r²SCAN+U+rVV10 shifted to the HSE06 gap run on RbMnIBr2 in P21/m, No. 11 finished: refractive index for 589 nm light polarised parallel to the c-axis = 1.84, real part of the refractive index for E ∥ b at 589 nm = 1.86, refractive index n at 589 nm for polarisation normal to (100) = 1.90
r2SCAN run on Ba2Ag5Zn5 in Pmmm, No. 47 finished: unscreened plasma energy of the conduction electrons = 5.15 eV, smallest principal Drude plasma energy ħω_p = 3.94 eV, energy of the lowest-lying plasmon = 8.38 eV, plasmonic quality factor −ε1/ε2 at 633 nm = 0.94, solar absorptance of an opaque sample = 26 %, VLT (10 nm film) = 33 %